At the DFT-PBEsol level, W₂ThLaB₈ in Amm2 shows a volume per atom of 11.2 A^3/atom.